AgCuIn2Te4 [I-42m, #121]
functional: HSE
remark: doubtful: it includes the strain energy of another functional's geometry
formation energy: -0.42 eV per atom

NiSiV [Pnma, #62]
functional: GGA-PBEsol
formation energy: -0.65 eV per atom

LaP2Y [R-3m, #166]
functional: GGA-PBEsol
formation energy: -1.61 eV per atom

As2MgP2 [P2_1/c, #14]
functional: WC
formation energy: -0.23 eV per atom